## α′-tetraphosphorus triselenide
r2SCAN+rVV10 results
formation energy from the elements: -0.05 eV per atom

## Rh2SnAs (111) surface (No. 14)
r2SCAN+rVV10 results
surface formation energy: 1.65 J m-2